LDA run on InVTe4 [P21/m, No. 11], ISPIN = 1 (remark: doubtful: it includes the strain energy of another functional's geometry) finished: energy relative to the ferromagnetic start = 3.10 meV per V atom